Computed values

- Al2TaTi3C2 [P3m1, #156], boron substitutional on carbon (B_C) (next to 6 Ti), 12.5% B: SG4 density of states within about 0.4 eV of the Fermi level 0.402 states/eV per atom
- FeAl3Si2 [I4cm], Mn substituting for Fe, 1 in 4: DFT-LDA density of states within about 0.4 eV of the Fermi level 0.262 states/eV per atom